Task: estimate the r2SCAN result for Ge6 Ni1 Tm2 (Cmce).
Answer: bulk modulus B 101 GPa

Task: estimate the r2SCANh result for ordered Ra2BaHf2.5Ti0.5O9 (C2/m).
Answer: formation energy from the elements -3.56 eV/atom

Q: What does r2SCAN give for a (011)-oriented surface of Ca3 Hf1 O18 Sn5 Sr3 (P2_1/m)?
A: The γ_surf is 0.97 J/m^2.

Q: What does isotropic Eliashberg theory in r2SCAN give for LaZn10Al (I41/amd)?
A: The superconducting Tc within the isotropic approximation to Eliashberg theory is 0.4 K.

Q: What does LDA give for O8 Sc4 Ti1 (Amm2)?
A: The bulk modulus B is 157 GPa.

Task: estimate the r2SCANh result for Al7 P8 Sc1 (P-4m2).
Answer: high-frequency dielectric constant 7.22, lowest Γ-point optical vibrational wavenumber 48 cm-1 and maximum phonon frequency ω_max at Γ (with NAC) 499 cm-1

Q: What does HSE06 give for delafossite copper scandium oxide (R-3m)?
A: The formation energy from the elements is -2.53 eV/atom.

Q: What does HSE06 give for Ga1 Sb1 Te1 (Pnma)?
A: The calculated energy gap is 0.88 eV.

Task: estimate the r2SCAN result for S2 Sc3 Te2 (C2/m).
Answer: formation energy from the elements -1.79 eV/atom

Q: What does PBEsol give for C11b niobium disilicide?
A: The formation energy from the elements is -0.56 eV/atom.
In experiments on NbSi2 (P6222), the formation enthalpy is -138.2 kJ/mol.

Q: What does r2SCAN+U give for Ca2 O3 V1 (P-3m1)?
A: The magnetization M is 0.00 μB/atom.

Task: estimate the r2SCAN result for a (11-20)-oriented surface of magnesium aluminum oxide (R-3).
Answer: γ_surf 1.49 J/m^2
Measurements on MgAl2O4 (spinel, Fd-3m) find a mean surface energy of 1.8 J/m² (surface enthalpy, derived indirectly, oxide melt solution calorimetry).

Q: What does r2SCAN give for Ag1 Ba2 Ca1 Hf3 O12 Ta1 (P1)?
A: The modulus of rigidity is 88.6 GPa and the elastic modulus is 224 GPa.

Q: What does r2SCAN+rVV10 give for Ag2 Cd1 Ge1 Se2 Te2 (C2)?
A: The formation energy from the elements is -0.25 eV/atom.

Task: estimate the r2SCAN result for BiCuOSe (P4/nmm).
Answer: average volume per atom 17.3 Å³/atom

Q: What does r2SCAN+rVV10 give for Sb1 Si1 Te3 (R-3)?
A: The formation energy from the elements is -0.14 eV/atom.

Q: What does r2SCAN+U give for FeGaRh2O6 (R3)?
A: The modulus of rigidity is 83 GPa and the elastic modulus is 222 GPa.

Task: estimate the r2SCAN result for Ta9 W1 (P4/m).
Answer: formation energy from the elements -0.02 eV/atom

Q: What does r2SCAN give for Cl3 O3 Ta2 (Amm2) (gap: G0W0, wavelength: 419, thickness: 500)?
A: The calculated Kane energy parameter of the lowest vertical band-to-band transition is 0.00 eV.

Q: What does r2SCAN+rVV10 give for the (211) surface of Zn2SiSe4 (I-42m)?
A: The γ_surf is 0.57 J/m^2.

Task: estimate the r2SCAN result for Ni3Be2Si (P-3m1).
Answer: formation energy from the elements -0.50 eV/atom

Task: estimate the HSEsol result for Ba3SrSc2Ta2O12 (Pn-3m).
Answer: density 7.08 g/cm3 and energy above the lowest-energy combination of other phases 8 meV per atom

Task: estimate the r2SCAN result for YMg9 (Cmmm).
Answer: modulus of rigidity 21 GPa and elastic modulus 54 GPa

Q: What does HSE06 give for bismuth oxysulfide (Pnnm)?
A: The average volume per atom is 17.9 Å³/atom.